{"compound": "Cu3PdPt", "space_group": "Imm2", "method": "DFT-HSE06", "calculated band gap [eV]": 0.00}